Calculated properties

We ran MACE-MPA-0 (machine-learned potential) on Hf2Ir3Ni3 (space group Pmmm) and found that its formation energy per atom is -0.66 eV atom⁻¹.
When ordered CaGe0.5Si0.5N2 (space group I-4, no. 82) is calculated with WC (remark: doubtful: it includes the strain energy of another functional's geometry), the formation energy per atom is -1.25 eV atom⁻¹.
When Mo2RhNi (space group Pmmn, no. 59) is calculated with OFR2 (remark: doubtful: it includes the strain energy of another functional's geometry), the formation energy per atom is -0.11 eV atom⁻¹.
When HfNiCuAl (space group P-3m1) is calculated with HSE06, the formation energy per atom is -0.50 eV atom⁻¹.
When SrPb2 (space group P-3m1, no. 164) is calculated with LDA, the formation energy per atom is -0.45 eV atom⁻¹.
When Cr5Sn (space group Cmmm, no. 65) is calculated with PBEsol, the formation energy per atom is 0.18 eV atom⁻¹.
When CaBi2O4 (space group C2/m, no. 12) is calculated with r²SCAN (remark: doubtful: it includes the strain energy of another functional's geometry), the formation energy per atom is -1.88 eV atom⁻¹.
When LaPdGa2Si (space group Imm2, no. 44) is calculated with PBEsol, the formation energy per atom is -0.78 eV atom⁻¹.